Computed values

orthorhombic Ti$_4$O$_3$N$_2$ (space group Immm, No. 71) was studied in r2SCAN meta-GGA, where its formation energy from the elements equals -2.35 eV/atom.
Within r2SCAN+U+rVV10, triclinic Ni$_{16}$O$_{15}$(OH)$_2$ (space group P$\bar{1}$, No. 2) is found to have a maximum local magnetic moment of 1.65 Bohr magnetons, a magnetic polarization J of 0.00 T and an energy of the lowest non-ferromagnetic order relative to the ferromagnetic state of -103 meV per magnetic atom.